DFT results

rhombohedral Ba4IrO6 (No. 167), Rb_{Ba} defect (8-fold site), 1 out of 16 by r2SCAN+rVV10 -> net magnetic moment of the simulation cell (spin only) 5 Bohr magnetons, largest local magnetic moment (spin contribution) 0.697 Bohr magnetons
tetragonal Rb3IrO4 (No. 139), Cl_{O} defect, 25% Cl substitution by TM -> net magnetic moment of the simulation cell (spin only) 1 Bohr magnetons, largest local magnetic moment (spin contribution) 0.543 Bohr magnetons
Co3C2Se2O10 (C2/m), Ni substituting for Co (site 1 of 2), 1 in 6 by r2SCAN+rVV10 -> net magnetic moment of the simulation cell (spin only) 17 Bohr magnetons, largest local magnetic moment (spin contribution) 2.653 Bohr magnetons
alpha-SrSiO3 (No. 15), Nb_{Si} defect (site 2 of 2), 1 out of 6 by DFT-PBEsol -> net magnetic moment of the simulation cell (spin only) 1 Bohr magnetons
InAl5As2Sb4 (P3m1), Si substituting for Al (site 3 of 5), 1 in 20 by DFT-PBEsol (remark: doubtful: the moment doesn't fit the electron count, so bands are partly filled on this k-mesh) -> net magnetic moment of the simulation cell (spin only) 0.557 Bohr magnetons, largest local magnetic moment (spin contribution) 0.097 Bohr magnetons
monoclinic CaV2O6 (No. 12), Ti_{V} defect, 1 out of 6 by GAM -> net magnetic moment of the simulation cell (spin only) 1 Bohr magnetons, largest local magnetic moment (spin contribution) 0.430 Bohr magnetons
θ-Al2O3 (No. 12), Mo_{Al} defect (6-fold site), 1 out of 12 by DFT-PBEsol -> net magnetic moment of the simulation cell (spin only) 3 Bohr magnetons
Ca3SiO (Imma), C substituting for O, 1 in 6 by DFT-PBEsol (remark: doubtful: the moment doesn't fit the electron count, so bands are partly filled on this k-mesh) -> net magnetic moment of the simulation cell (spin only) 0.739 Bohr magnetons, largest local magnetic moment (spin contribution) 0.294 Bohr magnetons
rhombohedral Nb2Mn3Ge (No. 166), neutral Ge_{Nb} defect, supercell of 24 atoms by DFT-r2SCAN (remark: doubtful) -> net magnetic moment of the simulation cell (spin only) 21.75 Bohr magnetons
orthorhombic YSc2N3 (No. 59), C_{N} defect (next to 4 Sc and 2 Y), 2.78% C substitution by r2SCAN+rVV10 (remark: doubtful: the moment doesn't fit the electron count, so bands are partly filled on this k-mesh) -> net magnetic moment of the simulation cell (spin only) 0.644 Bohr magnetons, largest local magnetic moment (spin contribution) 0.238 Bohr magnetons
orthorhombic CaIn2O4 (No. 63), P_{O} defect (next to 2 Ca and 3 In), 1 out of 16 by AM05 -> net magnetic moment of the simulation cell (spin only) 1 Bohr magnetons, largest local magnetic moment (spin contribution) 0.416 Bohr magnetons
wolframite-type InVO4 (No. 13), Cu_{In} defect, 1 out of 4 by DFT (LDA) -> net magnetic moment of the simulation cell (spin only) 1.997 Bohr magnetons, largest local magnetic moment (spin contribution) 0.761 Bohr magnetons